DFT results

compound; system; functional; remark; result
bare Ta(110) surface; "surface Ta atom (bonded to H and 10 Ta, and to Si of the adsorbate; 0.1 Å above the adsorbate-free surface's top heavy atom; Ta-Ta 2.85 to 3.37 Å, Ta-adsorbate Si 2.93 Å; one of 2 alike) beside reacted Si2H6 (split into H2Si2 (on Ta) and 4 × H (on Ta)), surface concentration Γ = 0.81 nm⁻²"; PBEsol ΔSCF on r2SCAN+rVV10 geometries; "its lab check passed, but had no case like this; other products may be lower"; "Ta 4f7/2 core-level binding energy relative to E_F (calibrated against one experimental peak) 22.12 eV; Ta 4f7/2 relative binding energy (substrate line set to zero) 0.55 eV"
clean anatase TiO2(101) surface; Ta atom (bonded to 5 Cl, and to O of the surface) of intact adsorbed TaCl5, surface concentration Γ = 0.86 nm⁻²; HSE06 ΔSCF on r2SCAN+rVV10 geometries; "its lab check passed, but had no case like this; its calibration, in a metal, may not carry over; less sure for a transition metal in a compound"; Ta 4f7/2 binding energy (referenced to the vacuum level of the adsorbate-free surface, calibrated to one measured line) 32.37 eV
hydroxylated α-Al2O3(0001), with 15.3 bridging OH per nm²; "Ta atom (in Br5Ta; bonded to 5 Br, and to O of the surface) of reacted TaBr5 (turned into Br5HOTa (with OH from the slab, with no bond to the surface)), coverage 0.73 per nm²"; PBEsol ΔSCF on r2SCAN+rVV10 geometries; "its lab check passed, but had no case like this; its calibration, in a metal, may not carry over; other products may be lower; less sure, as electrons probably drifted into a level that the hole pulls down; less sure for a transition metal in a compound"; Ta 4f7/2 binding energy (referenced to the vacuum level of the adsorbate-free surface, calibrated to one measured line) 30.02 eV
F/a-HfO2 at 6.7 F atoms nm⁻²; Ta atom (bonded to 5 Cl, and to F of the surface) of intact adsorbed TaCl5, surface concentration Γ = 0.84 nm⁻²; r2SCAN ΔSCF on r2SCAN+rVV10 geometries; "its lab check passed, but had no case like this; one small patch, and a learned potential made the glass; the surface is metastable, as it has a lower form; its calibration, in a metal, may not carry over; less sure, as electrons probably drifted into a level that the hole pulls down; less sure for a transition metal in a compound"; Ta 4f7/2 binding energy (referenced to the vacuum level of the adsorbate-free surface, calibrated to one measured line) 33.58 eV
clean (100) facet of the cubic polymorph of TaN (distorted structure); Ta atom (bonded to 5 N, and to N of the surface) of intact adsorbed Ta(NMe2)5, surface concentration Γ = 0.65 nm⁻²; RPBE ΔSCF on r2SCAN+rVV10 geometries; "its lab check passed, but had no case like this; the thin slab distorts; the surface is metastable, as it has a lower form; partly dissociated, with a bond stretched by over 18%; the slab is probably too thin, so it may be 0.4 eV off; its calibration, in a metal, may not carry over; less sure for a transition metal in a compound"; Ta 4f7/2 core-level binding energy relative to E_F (calibrated against one experimental peak) 24.28 eV
pristine (001) facet of C54-type TiSi2; Ta atom (bonded to 4 N, and to 2 Si of the surface) of intact adsorbed Ta(NtBu)(NEt2)3, surface concentration Γ = 0.64 nm⁻²; r2SCAN ΔSCF on r2SCAN+rVV10 geometries; "its lab check passed, but had no case like this; the thin slab distorts; the surface is metastable, as it has a lower form; partly dissociated, with a bond stretched by over 18%; its calibration, in a metal, may not carry over; at best metastable, as a reacted form is lower; a bond of the surface opens; less sure for a transition metal in a compound"; Ta 4f7/2 core-level binding energy relative to E_F (calibrated against one experimental peak) 23.93 eV
Ge(100)-(2×1):H,OH with one of each on every dimer and all OH along the same edge of the row; "Ta atom (in C8H24N4Ta; bonded to 4 N, and to O of the surface) of the adsorbed product of the step O-H* + Ta(NMe2)5 → O-Ta(NMe2)4* + HNMe2, surface concentration Γ = 0.78 nm⁻²"; PBEsol ΔSCF on r2SCAN+rVV10 geometries; "its lab check passed, but had no case like this; its calibration, in a metal, may not carry over; the product may have lower forms; less sure for a transition metal in a compound"; Ta 4f7/2 binding energy (referenced to the vacuum level of the adsorbate-free surface, calibrated to one measured line) 28.67 eV